Calculations on holes in tetragonal Hg₃BeSe₄ [I-42m, tetragonal] with r2SCAN + SOC (remark: The undoped crystal's own electrons and holes change the coefficient by 10 μV/K or more up to 10¹⁹ per cm³ at 600 K and up to 10¹⁹ at 900 K, and the second set's often at heavier doping and lower temperature too. Those values, of which some even have their sign reversed, hang on the gap, and on giving electrons and holes the same relaxation time. r2SCAN usually makes a gap too narrow. HSE06 gives these bands a gap of 0.71 eV) yield a S at carrier concentration 1e+18 cm⁻³ and T = 900 K of -117 uV/K, a S at carrier concentration 1e+19 cm⁻³ and T = 900 K of 115 uV/K, a S at carrier concentration 1e+20 cm⁻³ and T = 900 K of 288 uV/K and a S at carrier concentration 1e+21 cm⁻³ and T = 900 K of 141 uV/K.
With HSE06 + SOC, we obtain for holes in KNbF6 [P42/mcm] (remark: The holes are so heavy that they may hop rather than move in bands, which the calculation assumes) a S at carrier concentration 1e+18 cm⁻³ and T = 900 K of 926 uV/K, a S at carrier concentration 1e+19 cm⁻³ and T = 900 K of 728 uV/K, a S at carrier concentration 1e+20 cm⁻³ and T = 900 K of 529 uV/K and a S at carrier concentration 1e+21 cm⁻³ and T = 900 K of 333 uV/K.
Calculations on electrons in tetragonal Ta₃Ga₂ [P4/mbm, tetragonal] with HSE06 + SOC yield a S at carrier concentration 1e+18 cm⁻³ and T = 900 K of 21 uV/K, a S at carrier concentration 1e+19 cm⁻³ and T = 900 K of 21 uV/K, a S at carrier concentration 1e+20 cm⁻³ and T = 900 K of 21 uV/K and a S at carrier concentration 1e+21 cm⁻³ and T = 900 K of 22 uV/K.
With HSE06 + SOC, we obtain for electrons in ottemannite Sn₂S₃ a S at carrier concentration 1e+18 cm⁻³ and T = 900 K of -692 uV/K, a S at carrier concentration 1e+19 cm⁻³ and T = 900 K of -511 uV/K, a S at carrier concentration 1e+20 cm⁻³ and T = 900 K of -313 uV/K and a S at carrier concentration 1e+21 cm⁻³ and T = 900 K of -116 uV/K.
Calculations on electrons in monoclinic BaIn₂O₄ [P2₁/m, monoclinic] with r2SCAN + SOC yield a S at carrier concentration 1e+18 cm⁻³ and T = 900 K of -500 uV/K, a S at carrier concentration 1e+19 cm⁻³ and T = 900 K of -304 uV/K and a S at carrier concentration 1e+20 cm⁻³ and T = 900 K of -130 uV/K.
Calculations on electrons in monoclinic Zn₂VO₃(PO₄) [Cm, monoclinic] with r2SCAN + SOC (remark: The electrons are so heavy that they may hop rather than move in bands, which the calculation assumes) yield a S at carrier concentration 1e+18 cm⁻³ and T = 900 K of -836 uV/K, a S at carrier concentration 1e+19 cm⁻³ and T = 900 K of -638 uV/K, a S at carrier concentration 1e+20 cm⁻³ and T = 900 K of -439 uV/K and a S at carrier concentration 1e+21 cm⁻³ and T = 900 K of -241 uV/K.
Calculations on holes in layered antiperovskite Li₇O₂Br₃ with HSE06 + SOC yield a S at carrier concentration 1e+18 cm⁻³ and T = 900 K of 838 uV/K, a S at carrier concentration 1e+19 cm⁻³ and T = 900 K of 640 uV/K, a S at carrier concentration 1e+20 cm⁻³ and T = 900 K of 442 uV/K and a S at carrier concentration 1e+21 cm⁻³ and T = 900 K of 248 uV/K.
With r2SCAN + SOC, we obtain for electrons in rhombohedral ZnGaPS [R3m, rhombohedral] a S at carrier concentration 1e+18 cm⁻³ and T = 900 K of -642 uV/K, a S at carrier concentration 1e+19 cm⁻³ and T = 900 K of -444 uV/K, a S at carrier concentration 1e+20 cm⁻³ and T = 900 K of -257 uV/K and a S at carrier concentration 1e+21 cm⁻³ and T = 900 K of -123 uV/K.
Calculations on holes in monoclinic Li₃Ba₂NbN₄ [C2/c, monoclinic] with HSE06 + SOC yield a S at carrier concentration 1e+18 cm⁻³ and T = 900 K of 824 uV/K, a S at carrier concentration 1e+19 cm⁻³ and T = 900 K of 626 uV/K, a S at carrier concentration 1e+20 cm⁻³ and T = 900 K of 427 uV/K and a S at carrier concentration 1e+21 cm⁻³ and T = 900 K of 229 uV/K.
Calculations on holes in monoclinic KAlP₄O₁₂ [C2/m, monoclinic] with HSE06 + SOC (remark: The holes are so heavy that they may hop rather than move in bands, which the calculation assumes) yield a S at carrier concentration 1e+18 cm⁻³ and T = 900 K of 773 uV/K, a S at carrier concentration 1e+19 cm⁻³ and T = 900 K of 575 uV/K, a S at carrier concentration 1e+20 cm⁻³ and T = 900 K of 376 uV/K and a S at carrier concentration 1e+21 cm⁻³ and T = 900 K of 177 uV/K.
With HSE06 + SOC, we obtain for electrons in triclinic Li₃VO₄·8H₂O [P1, triclinic] (remark: The electrons are so heavy that they may hop rather than move in bands, which the calculation assumes) a S at carrier concentration 1e+18 cm⁻³ and T = 900 K of -828 uV/K, a S at carrier concentration 1e+19 cm⁻³ and T = 900 K of -630 uV/K, a S at carrier concentration 1e+20 cm⁻³ and T = 900 K of -431 uV/K and a S at carrier concentration 1e+21 cm⁻³ and T = 900 K of -227 uV/K.
With r2SCAN + SOC, we obtain for holes in trigonal Cs₂PdC₂ [P-3m1, trigonal] a S at carrier concentration 1e+18 cm⁻³ and T = 900 K of 788 uV/K, a S at carrier concentration 1e+19 cm⁻³ and T = 900 K of 589 uV/K, a S at carrier concentration 1e+20 cm⁻³ and T = 900 K of 391 uV/K and a S at carrier concentration 1e+21 cm⁻³ and T = 900 K of 193 uV/K.
With HSE06 + SOC, we obtain for electrons in GeO [Pca21] a S at carrier concentration 1e+18 cm⁻³ and T = 900 K of -776 uV/K, a S at carrier concentration 1e+19 cm⁻³ and T = 900 K of -578 uV/K, a S at carrier concentration 1e+20 cm⁻³ and T = 900 K of -381 uV/K and a S at carrier concentration 1e+21 cm⁻³ and T = 900 K of -195 uV/K.
With HSE06 + SOC, we obtain for electrons in triclinic Cs₂LiNbS₄ [P-1, triclinic] a S at carrier concentration 1e+18 cm⁻³ and T = 900 K of -756 uV/K, a S at carrier concentration 1e+19 cm⁻³ and T = 900 K of -557 uV/K, a S at carrier concentration 1e+20 cm⁻³ and T = 900 K of -360 uV/K and a S at carrier concentration 1e+21 cm⁻³ and T = 900 K of -168 uV/K.
Calculations on holes in monoclinic GeBr₂F₁₀ [P2₁/c, monoclinic] with r2SCAN + SOC (remark: The holes are so heavy that they may hop rather than move in bands, which the calculation assumes) yield a S at carrier concentration 1e+18 cm⁻³ and T = 900 K of 851 uV/K, a S at carrier concentration 1e+19 cm⁻³ and T = 900 K of 652 uV/K, a S at carrier concentration 1e+20 cm⁻³ and T = 900 K of 454 uV/K and a S at carrier concentration 1e+21 cm⁻³ and T = 900 K of 253 uV/K.
Calculations on electrons in monoclinic Zn₂HfO₄ [C2/m, monoclinic] with r2SCAN + SOC yield a S at carrier concentration 1e+18 cm⁻³ and T = 900 K of -510 uV/K, a S at carrier concentration 1e+19 cm⁻³ and T = 900 K of -314 uV/K and a S at carrier concentration 1e+20 cm⁻³ and T = 900 K of -138 uV/K.